Mg$_3$Cu$_3$In (R$\bar{3}$m, #166) by HISS (remark: doubtful) => density of states within about 0.2 eV of the Fermi level 0.301 states/eV per atom
Mg$_2$ScZrAu$_2$In$_2$ (P$\bar{4}$m2, #115) by HSE06 => density of states within about 0.2 eV of the Fermi level 0.286 states/eV per atom
CaCuSi$_2$ (P6$_3$/mmc, #194) by r2SCAN+rVV10 (remark: doubtful: the k-mesh, or the interpolation on it, may be too coarse) => density of states within about 0.2 eV of the Fermi level 0.261 states/eV per atom
Au$_3$Zn$_2$Al (Cmmm, #65) by HSE06 => density of states within about 0.2 eV of the Fermi level 0.172 states/eV per atom